Calculated properties

PbRbCl3 (I4/mcm) by SG4 -> structural energy difference relative to the R-3c form 0.62 meV/atom